Calculated properties

## Al6NAsSb4 in C2, monoclinic, antimony-site tellurium (TeSb) (site 1 of 4), doped with 6.25% tellurium
PBEsol results
electronic DOS in a window of about ±0.4 eV centered on the Fermi energy: 0.126 states/eV per atom

## Ca2ZnGa3Al4 in P-4m2, neutral Ga vacancy (4-fold site), 30-atom cell
vdW-DF2 results
electronic DOS in a window of about ±0.4 eV centered on the Fermi energy: 0.324 states/eV per atom

## Y6GaTe5 in C2/m
OFR2 results
electronic DOS in a window of about ±0.4 eV centered on the Fermi energy: 0.439 states/eV per atom

## YScAuAg in F-43m, cubic
r²SCAN+D3(BJ)-ATM results
electronic DOS in a window of about ±0.4 eV centered on the Fermi energy: 0.737 states/eV per atom